Computed values

| formula | space group | functional | remark | result |
|---|---|---|---|---|
| monoclinic Sr6Ca2Mn3Fe5O24 | P2 | r2SCAN+U | - | shortest Fe–O bond length 1.89 Å; shortest Mn–O bond length 1.89 Å; shortest Ca–O bond length 2.50 Å; shortest Sr–O bond length 2.58 Å |
| monoclinic Zr2Ir2BiAs | Pm | r²SCAN | - | Zr 4d PDOS per atom integrated over occupied states 3.0; occupied Zr 4d band center relative to the valence band maximum -2.27 eV; Ir 5d PDOS per atom integrated over occupied states 8.1; occupied Ir 5d band center relative to the valence band maximum -2.76 eV; Bi 6s PDOS per atom integrated over occupied states 1.6; occupied Bi 6s band center relative to the valence band maximum -11.66 eV |
| monoclinic Zr(Se2O5)(SeO4) | Cc | HSE06 | - | calculated E_g (direct) 4.96 eV; calculated fundamental gap including spin–orbit effects 4.91 eV |
| orthorhombic Sc6CoGa5 | Cmmm | r²SCAN | - | magnetic moment per atom 0.10 μB/atom |
| hexagonal NbCoGa | P-62m | r²SCAN | - | interband part of Im ε(ω) at a photon energy of 3 eV 29; interband part of Im ε(ω) at a photon energy of 5 eV 9.5 |
| La2CoRuO8 | P-1 | r2SCAN+U | - | mean local plus induced spin moment per Co atom 2 Bohr magnetons; mean local plus induced spin moment per Ru atom 1 Bohr magnetons |
| cubic Ba2CaAsO6 | Fm-3m | r²SCAN | - | interband part of Im ε(ω) at a photon energy of 3 eV 0.01; interband part of Im ε(ω) at a photon energy of 5 eV 0.24 |
| triclinic C9H9ClCuN5 | P-1 | r2SCAN+rVV10 | - | mean Cu Bader volume 13.2 Å³; mean C Bader volume 9.6 Å³; mean N Bader volume 12.8 Å³; mean H Bader volume 5.9 Å³; mean Cl Bader volume 30.8 Å³ |
| orthorhombic Cs2RbNpO5 | Immm | r²SCAN | - | EFG tensor eigenvalue V_zz for Cs -15.5 ×10²¹ V/m²; asymmetry parameter of the electric field gradient at Cs 0.06; magnitude of e²qQ/h at the Cs site 1.29 MHz; highest ν_NQR(Cs) 0.276 MHz; EFG tensor eigenvalue V_zz for Rb 7.45 ×10²¹ V/m²; asymmetry parameter of the electric field gradient at Rb 0.21 |
| cubic CuZr4Se8 | F-43m | r²SCAN | - | shortest Cu–Se bond length 2.39 Å; shortest Zr–Se bond length 2.68 Å |
| Ba2NdBiO6 | C2/m | HSE06 | 4f levels left out | calculated energy band gap 3.52 eV |
| monoclinic Li3NpGe2Se6 | C2/m | r²SCAN | - | magnetic moment per atom 0.00 μB/atom |
| tetragonal MgAu2Zn4 | P4_2/mnm | r²SCAN | - | L* (CIELAB colour) 85; redness (a*) 1; CIE 1976 b* coordinate -3; CIE 1976 a,b chroma 3 |
| Co3O2F4 | P21/c | r2SCAN+U shifted to the HSE06 gap | - | refractive index at 589 nm at 48° to the c axis 2.07; refractive index at 589 nm for light polarized at 23° to a 2.42; index of refraction for b-polarized light (589 nm) 2.59 |
| Rb2Pu2Br7 | Cmmm | r2SCAN+rVV10 | - | volume 36.1 A^3/atom |
| cubic FeRuPtGa | F-43m | r²SCAN | - | 400–700 nm absorption cross section per volume of a sphere in water in the small-particle limit 9.9 μm²/μm³; 700–1350 nm absorption cross section per volume of a sphere in water in the small-particle limit 4.4 μm²/μm³ |
| monoclinic Ba2LaMoO6 | C2/m | r2SCAN+U | - | volume 16.0 A^3/atom |
| monoclinic La3Cu4In2 | C2/m | r²SCAN | - | ΔH_f -0.33 eV per atom |
| triclinic C15H12ClFN2O5 | P-1 | r2SCAN+rVV10 | - | ΔH_f -0.23 eV per atom |
| Mg2AgIn8 | P4/mmm | r²SCAN | - | width of the hyperbolic region 0.00 eV; average interband contribution to Im(ε) in the 800–2500 nm range 74 |
| tetragonal MgPt5Ge | P4/mmm | r²SCAN | - | 400–700 nm absorption cross section per volume of a sphere in water in the small-particle limit 12 μm²/μm³; 700–1350 nm absorption cross section per volume of a sphere in water in the small-particle limit 4.2 μm²/μm³ |
| monoclinic MgCu2Au6 | C2/m | r²SCAN | - | shortest Mg–Au bond length 2.68 Å; shortest Cu–Au bond length 2.76 Å |
| triclinic PbRh2(SeO3)4 | P1 | r²SCAN | - | mean Pb Bader volume 22.1 Å³; mean Rh Bader volume 12.0 Å³; mean Se Bader volume 15.0 Å³; mean O Bader volume 13.4 Å³ |
| AgPd(SO4)2 | C2/m | r²SCAN | - | magnetic moment per atom 0.00 μB/atom |
| BaLaMnSe3 | Cmcm | r2SCAN+rVV10 | - | EFG tensor eigenvalue V_zz for Ba 3.42 ×10²¹ V/m²; asymmetry parameter of the electric field gradient at Ba 0.95; magnitude of e²qQ/h at the Ba site 19.5 MHz; highest ν_NQR(Ba) 11.1 MHz; EFG tensor eigenvalue V_zz for La 3.98 ×10²¹ V/m²; asymmetry parameter of the electric field gradient at La 0.29 |
| tetragonal Ti3FeIr2 | P4/mmm | r²SCAN | - | calculated fundamental gap including spin–orbit effects 0.00 eV |
| Na4EuGe2Te6 | C2 | r2SCAN+rVV10 | - | effective mass of electrons 0.63 m_0 |
| trigonal TlPu2O6 | P312 | r2SCAN+U | - | Tl 6s PDOS per atom integrated over occupied states 0.9; occupied Tl 6s band center relative to the valence band maximum -5.87 eV; Tl 6p PDOS per atom integrated over occupied states 0.7; occupied Tl 6p band center relative to the valence band maximum -3.90 eV; Pu 6d PDOS per atom integrated over occupied states 1.4; occupied Pu 6d band center relative to the valence band maximum -3.59 eV |
| cubic In5GaCl8 | F-43m | r2SCAN+rVV10 | - | mean In Bader volume 33.0 Å³; mean Ga Bader volume 11.0 Å³; mean Cl Bader volume 35.4 Å³ |
| trigonal Mo3Te2S4 | P3m1 | r2SCAN+rVV10 | - | DOS at the Fermi level 0.087 per eV per atom |
| monoclinic Ca2AgGa3 | Cm | r²SCAN | - | reflectance at 450 nm 59 %; reflectance at 550 nm 58 %; reflectance at 633 nm 56 %; reflectance at 650 nm 57 % |
| CmTc2O8 | P-3m1 | r2SCAN+rVV10 | - | Cm local moment m_Cm 6.37 Bohr magnetons; Tc local moment 0.23 Bohr magnetons |